Compound & Space group & Case & Theory & Smallest eigenvalue of the on-site force-constant matrix of Se [eV/Å²] & Middle eigenvalue of the on-site force-constant matrix of Se [eV/Å²] & Se self-force constant along the stiffest principal axis [eV/Å²] \\
\hline
alpha-Al2O3 & R-3c, #167 & point defect Se_O, charge +4, Se relaxed off the site, like an interstitial beside a vacancy & r²SCAN & 9.6 & 30.8 & 35.3 \\